{"formula": "FePt8Zn2", "sg": "No. 12", "xc": "DFT-r2SCAN", "formation enthalpy [eV per atom]": -0.32}
{"formula": "MnPb5S6", "sg": "No. 12", "xc": "r2SCAN+rVV10", "formation enthalpy [eV per atom]": -0.71}